Calculated properties

The recoil ejection of F from the surface of (110)-oriented Si slab terminated with one H per top atom and then given 9.6 F-for-H substitutions per nm² (F atom 0.05 Å below the topmost atom, with 1 F-Si bond to the surface, 7.238 eV recoil along the outward surface normal, 1.25 nm² cell, 0 K, single trajectory) was studied in r²SCAN molecular dynamics, where its maximum restoring force on the F atom equals 3.95 eV/Å, its height of the F atom above its initial position when the force peaks equals 0.54 Å, its off-normal flight angle at the point of F escape equals 38 °, its lateral kinetic energy of the F atom as it clears the surface equals 0.28 eV, its E$_{kin}$ of the slab at the instant the ejected F clears the surface equals 0.37 eV and its maximum atomic displacement in the slab as the F atom clears the surface equals 0.60 Å.
Within r²SCAN molecular dynamics, the recoil ejection of F from the surface of monolayer of MoS$_{2}$ with S replaced by F at 1.4 per nm² (individual trajectory of fluorine recoiling perpendicularly outward from 0.27 Å below the slab's highest atom, initial kinetic energy 5.063 eV, 3 F–Mo bonds to the surface, 0 K, 1.40 nm² cell) (remark: the fragment may still share charge with the slab where its flight was stopped) is found to have a maximum restoring force on the F atom of 2.56 eV/Å, a height of the F atom above its initial position when the force peaks of 0.63 Å, an off-normal flight angle at the point of F escape of 13 °, a lateral kinetic energy of the F atom as it clears the surface of 0.06 eV, an E$_{kin}$ of the slab at the instant the ejected F clears the surface of 0.33 eV and a maximum atomic displacement in the slab as the F atom clears the surface of 0.44 Å.